According to r2SCAN with spin-orbit coupling, tin monotelluride (SnTe) (Cmcm, orthorhombic) has a band gap calculated with r2SCAN including spin-orbit coupling of 0.00 eV and a r2SCAN topological gap of 0.00 eV. At the r2SCAN level, LaAlSiH (P3m1, trigonal) shows a V/N of 18 Å3/atom. According to at 0 K, r2SCAN, NaBaBiF6 (P3) has a largest component of the clamped Pockels tensor of 8.40 pm/V, a clamped Pockels figure of merit n³r maximised over direction of 36.2 pm/V and a maximum ratio of clamped n³r to the dielectric constant in the field direction of 2.66 pm/V. At the PBEsol level, Li3SrPb2 intermetallic (P6/mmm, hexagonal) shows a frequency of the softest optical mode at the Brillouin-zone center of 51 cm⁻¹, a frequency of the highest optical mode at q = 0 neglecting LO–TO splitting of 334 cm⁻¹ and a vibrational frequency of strontium moving in phase with its own copies of 81 cm⁻¹. According to r2SCAN+rVV10, Hg3Cd3Sb2Br6 (P-3m1, trigonal) has a Γ_4ph/Γ_total of heat-carrying phonons at 300 K (r2SCAN, BTE) of 16 % and a phonon thermal conductivity κ_ph in the direction where it is highest, from the Boltzmann equation with r2SCAN at 300 K of 0.90 W/(m·K). According to HSE06, Rb3Bi (P63/mmc) has a V/N of 52 Å3/atom. At the r2SCAN level, Zn2NCl (P21, monoclinic) shows a mass density of 4.42 g/cm³ and an energy of cohesion of 2.90 eV per atom. At the r2SCAN level, Mg2IrH3 (magnesium iridium hydride) (Fmm2, orthorhombic) shows a net magnetization of 0.0 μB/atom. According to r2SCAN, Li10Sc3TeBr17 (P2/m, monoclinic) has an electronic dielectric constant of 3.59, a lowest optic-mode frequency ω_opt,min of 12 cm⁻¹, an ω_max(Γ) with LO–TO splitting of 366 cm⁻¹, a largest principal refractive index of 1.93 and a largest principal Born effective charge of Sc of 3.91 e. At the linear response in PBEsol level, TiMo intermetallic (Fd-3m, cubic) shows a total EPC strength of 0.99. According to r2SCAN, Ca2CdAs2 (calcium cadmium arsenide) (Cmc21, orthorhombic) has an electronic dielectric constant of 9.24. At the PBEsol level, YScAl2 intermetallic (Fm-3m, cubic) shows an electrical resistivity at 300 K of 28 micro-ohm cm.